Calculated properties

When tetragonal Sr₃AlO₄F (I4/mcm) is calculated with r2SCAN, the mass per unit volume is 4.86 g/cm3, the formation energy with respect to competing phases is -20 meV per atom and the E_coh is 5.71 eV atom⁻¹.
We ran r2SCAN on Cd2GeSiAs4 (I-4) and found that its mass per unit volume is 5.28 g/cm3, its formation energy with respect to competing phases is 0 meV per atom and its E_coh is 2.95 eV atom⁻¹.
When hexagonal yttrium platinum arsenide YPtAs (P6₃/mmc) is calculated with r2SCAN, the mass per unit volume is 9.84 g/cm3, the formation energy with respect to competing phases is -31 meV per atom, the E_coh is 5.60 eV atom⁻¹ and the D(EF) is 0.23 per eV per atom.
We ran r2SCAN on chalcopyrite AgGaSe₂ and found that its mass per unit volume is 5.60 g/cm3, its formation energy with respect to competing phases is -39 meV per atom and its E_coh is 3.23 eV atom⁻¹. In the lab, it shows a density of 5.84 g/cm³ (chalcopyrite, X-ray) and a cohesive energy of 3.651 eV per atom (mass spectrometry).
When tetragonal Zn₂SeS (P4̄m2) is calculated with r2SCAN, the mass per unit volume is 4.76 g/cm3, the formation energy with respect to competing phases is 10 meV per atom and the E_coh is 3.01 eV atom⁻¹.
When Mn3As2 (C2/m) is calculated with r2SCAN, the mass per unit volume is 6.12 g/cm3, the formation energy with respect to competing phases is 31 meV per atom, the E_coh is 3.48 eV atom⁻¹ and the D(EF) is 0.30 per eV per atom.
When rhombohedral iron aluminum oxide FeAlO₃ (R3c) is calculated with r2SCAN, the mass per unit volume is 4.71 g/cm3, the formation energy with respect to competing phases is 39 meV per atom and the E_coh is 5.81 eV atom⁻¹.
When tetragonal Mn-Fe-Al compound Mn₂Fe₅Al (I4/mmm) is calculated with r2SCAN, the mass per unit volume is 6.94 g/cm3, the formation energy with respect to competing phases is 59 meV per atom, the E_coh is 4.22 eV atom⁻¹ and the D(EF) is 0.40 per eV per atom.
When MgZn4Te5 (P3m1) is calculated with r2SCAN+rVV10, the mass per unit volume is 5.24 g/cm3, the formation energy with respect to competing phases is 17 meV per atom and the E_coh is 2.70 eV atom⁻¹.
When trirutile FeTa₂O₆ is calculated with r2SCAN, the mass per unit volume is 8.21 g/cm3, the formation energy with respect to competing phases is -14 meV per atom and the E_coh is 6.92 eV atom⁻¹. Experiment gives it a density of 8.17 g/cm³ (tapiolite, single crystal, X-ray cell dimensions).
When orthorhombic calcium platinum germanide Ca₂Pt₂Ge (Fdd2) is calculated with r2SCAN, the mass per unit volume is 8.45 g/cm3, the formation energy with respect to competing phases is 10 meV per atom, the E_coh is 4.90 eV atom⁻¹ and the D(EF) is 0.35 per eV per atom.
When tetragonal Lu-Cu-In compound Lu₂Cu₂In (P4/mbm) is calculated with r2SCAN+rVV10, the mass per unit volume is 10.08 g/cm3, the formation energy with respect to competing phases is -39 meV per atom, the E_coh is 4.43 eV atom⁻¹ and the D(EF) is 0.68 per eV per atom.
We ran r2SCAN+D4 on LaAsTe (Pnma) and found that its mass per unit volume is 6.62 g/cm3 and its formation energy with respect to competing phases is -52 meV per atom.
When 8H-ZnS (P63mc) is calculated with r2SCAN, the mass per unit volume is 4.13 g/cm3, the formation energy with respect to competing phases is -599 meV per atom and the E_coh is 3.19 eV atom⁻¹. Measurements on ZnS (phase not stated) find a cohesive energy of 615.51 kJ/mol (atomisation enthalpy at 298 K). Measurements on ZnS (wurtzite 2H, P63mc) find a density of 4.09 g/cm³ (X-ray density).
When orthorhombic Co-Zn compound Co₃Zn₅ (Cmmm) is calculated with r2SCAN, the mass per unit volume is 8.37 g/cm3, the formation energy with respect to competing phases is 65 meV per atom, the E_coh is 2.70 eV atom⁻¹ and the D(EF) is 0.29 per eV per atom.
When monoclinic Sc₃AsTe₃ (P2₁/m) is calculated with r2SCAN+rVV10, the mass per unit volume is 5.27 g/cm3, the formation energy with respect to competing phases is 49 meV per atom, the E_coh is 4.74 eV atom⁻¹ and the D(EF) is 0.11 per eV per atom.